compound & space group & system & theory & remark & result \\
\hline
wurtzite AlN & P63mc & Hf on Al's site next to Hf on Al's site, charge -1, spin 1/2, about Cs symmetry, nucleus: Al with 4 N at 1.77 to 1.90 Å, 3.32 Å from the atom with the most spin & hybrid DFT (HSE06) & the isotropic part lacks core polarization & isotropic component of the aluminum-27 hyperfine interaction 39.8 MHz; ²⁷Al anisotropic hyperfine constant b (A∥ = a + 2b) 2.50 MHz \\
rhombohedral perovskite LaAlO3 & - & Ga on the Al site (Ga_Al) & DD-RSH-CAM & - & nearest-neighbour Ga–O distance, charge state 0 1.95 Å; magnitude of the Ga displacement from its lattice site for defect charge 0 0.00 Å \\
amorphous In-Zn oxide (In:Zn = 1:2) & - & O atom (bonded to 1 In and 3 Zn; 3.91 Å from the defect) at interstitial H (charge +1; as a hydroxyl; nearest metals Zn at 2.3 Å, Zn at 2.5 Å, Zn at 2.5 Å, In at 2.6 Å and Zn at 2.7 Å) & DFT (r2SCAN) & not checked against measurements; a learned potential made the glass; without the cell's charged background, about 0.2 eV higher per unit of positive charge; with the core hole its sign may differ & initial-state contribution to the O 1s binding energy shift from the average over O atoms in the defect-free film 0.54 eV; ΔEB(O 1s, initial state) with respect to the same site in the defect-free cell 0.21 eV \\
α-cristobalite SiO2(101) with 4.9 single silanols per nm² & - & band of the bend of OH bonded to Si (mixed with the bend of OH bonded to Ga; the lower in wavenumber of 2 such; 2 modes per cell) at the reacting site before the step Ga-O-H* + HfCl4 → Ga-O-HfCl3* + HCl (earlier: GaMe3 binds at O-H and loses Me as CH4, then H2O replaces the grafted group's Me with OH, releasing CH4 (twice)), 1.6 nm² cell & r2SCAN+rVV10 & such values missed their lab check in r2SCAN+rVV10 & mean harmonic wavenumber weighted by IR intensity 864 1/cm \\
surface reaction Ni(CH2CHCH2)2* → Ni(CH2CHCH2)(CH2CHCH)* + H* on nickel-terminated δ-Ni2Si(100) (axes b < a < c) precovered with 5.7 chlorine atoms/nm² & - & surface cell area 1.05 nm² & optB88-vdW//rev-vdW-DF2 & the same calculation in rev-vdW-DF2 missed its lab check on clean surfaces' barriers; it binds differently on the clean surface & TS energy shift, covered minus clean surface, gas-referenced 1.51 eV \\
α-AlF3(01-12) with one added AlF3 unit & - & ligand transfer F* + TiCl4 → Cl* + TiFCl3, which hands Cl to the added Al atom (originally bonded to 5 F; already with 1 Cl in place of as many F), 1.92 nm² cell & RPBE//r2SCAN+rVV10 & not checked against measurements & ΔE_ads before reaction (negative if bound) 0.04 eV; energy change of reaction, separated reactants to products after desorption 0.33 eV; ΔE_rxn (separated reactants → adsorbed products, before desorption) -0.15 eV; E_des of the gaseous product 0.48 eV \\
breaking of the Sc-N bond in a cluster model of ScN, ScF2(H2O)-NHSc(OH)2(H2O), on reaction with HF2⁻ in the aqueous phase & - & 3 additional explicit waters, etchant concentration 1 mol/L, via initial coordination of the entering group to the metal & LC-ωPBE-D3(BJ)/SMD//B3LYP-D4 & this method missed its lab check; the metal has fewer neighbors than in many solids, so may react far more easily than its film; the metal may hold too few waters; ωB97M-V's barriers on metals are below measured ones; forms with a further bridge, which can be much lower, were left out & largest free energy barrier at 25 °C measured from the reactants or any preceding minimum 43.6 kJ/mol; log10 of the per-bond transition state theory rate in s⁻¹ at 25 °C in 1 M etchant 5.2 \\
cleavage of iodine from surface-bound AlHI, with AlH and I both staying adsorbed, on Ni2Al3(10-11) terminated by aluminum & - & - & RPBE//rev-vdW-DF2 & the saddle has no imaginary mode on a rigid slab & activation barrier relative to the adsorbed reactant 0.46 eV \\
reaction Ru(cymene)(chd)* → Ru(cymene)* + chd* on Ru(0001) precovered with 5.0 O per nm² & - & 1.59 nm² cell, chd: 1,3-cyclohexadiene, cymene: p-cymene & RPBE//rev-vdW-DF2 & the barrier may be too high, as the path starts above the reactants' lowest state; the path may rise further; any barrier to entering the layer is left out; only an estimate, as no saddle converged & energy of the activated complex relative to the reactant in the gas phase 2.77 eV \\
aqueous conversion of [Zr(C4H5NO4)(OH)2(H2O)2] (pentagonal bipyramidal, singlet, ligand bound by 1 amine N and 2 carboxyl O) to [Zr(C4H5NO4)(OH)2(H2O)] (octahedral, singlet, ligand bound by 1 amine N and 2 carboxyl O) & - & balanced by liquid water; ligand, in any protonation state: iminodiacetate & ωB97M-V/SMD//B3LYP-D4 with no outer waters & not checked against measurements & standard Gibbs free energy change at 25 °C 9.5 kJ/mol \\
gallium zinc oxide (amorphous, 1 Ga per 1 Zn) & - & O atom (bonded to 2 Ga and 1 Zn; 3.36 Å from the defect) at an O vacancy (charge 0; the missing O was bonded to 1 Ga and 3 Zn; nearest metals Zn at 1.4 Å, Zn at 1.8 Å, Zn at 2.1 Å, Ga at 2.2 Å and Ga at 3.5 Å) & HSE06 on r2SCAN geometries & such values missed their lab check; a learned potential made the glass; the sign means little, as η is near 1 & oxygen-17 quadrupolar coupling C_Q 4.87 MHz \\
the gas-phase oxidative addition Ru(CH2CHCH2)2 + Si2H6 → Ru(CH2CHCH2)2(SiH3)2 & - & - & ωB97M-V//ωB97X-D3(BJ) & this method missed its lab check on transition metals' reaction enthalpies & heat of reaction ΔH at 298 K -205.4 kJ/mol; Gibbs free energy of reaction at 100 °C and 1 bar -134.5 kJ/mol; Gibbs free energy of reaction at 200 °C and 1 bar -115.2 kJ/mol; Gibbs free energy of reaction at 300 °C and 1 bar -95.9 kJ/mol; Gibbs free energy of reaction at 400 °C and 1 bar -76.7 kJ/mol \\
*(CH3)2NNH2 → *CH3N(CH2)NH2 + *H on Rh(111) predosed with chlorine to 6.0 atoms nm⁻² & - & surface cell area 1.01 nm² & RPBE//rev-vdW-DF2 & - & activation barrier relative to the adsorbed reactant 0.85 eV; TS energy shift, covered minus clean surface, gas-referenced 0.35 eV \\
Al(CH3)2Cl_ad on the NiAl(110) facet terminated by both Al and Ni and already bearing CH3 at a surface density of 7.5 nm⁻² & - & surface cell area 0.94 nm² & rev-vdW-DF2 & this method missed its lab check on clean surfaces; an adsorbed state may be short-lived; the layer has a lower arrangement that the search missed; it binds differently on the clean surface & adsorption energy relative to that on the clean surface (positive = destabilized) 0.61 eV \\
β-Ga2O3 & C2/m & complex formed by Ti on the Ga site and H at an interstitial site (Ti_Ga–H_i), charge +1, spin 1/2, on the Ga site with 6 O at a mean 2.00 Å, about C1 symmetry, nucleus: Ga with 6 O at 1.92 to 2.13 Å, 3.19 Å from the atom with the most spin & r2SCAN on HSE06 geometries & the isotropic part lacks core polarization; in a test radical the isotropic part was over 25% off the all-electron value & ⁶⁹Ga isotropic hyperfine coupling 85.4 MHz; dipolar hyperfine coupling T(⁶⁹Ga) (A∥ = A_iso + 2T) 0.82 MHz \\
gaseous MoOBr3 & - & name: tribromooxomolybdenum & binary-encounter-Bethe (BEB) theory on G0W0 levels//ωB97X-D3(BJ) & not checked against measurements & maximum total ionisation cross section by electron impact 18.4 Å²; incident electron energy at maximum ionization cross section 67 eV \\